DFT results

We ran rev-vdW-DF2 on the HF adsorbate on the Co/Si-terminated CoSi<sub>2</sub>(110) facet and found that its intramolecular F–H bond length of the adsorbed species is 0.95 Å.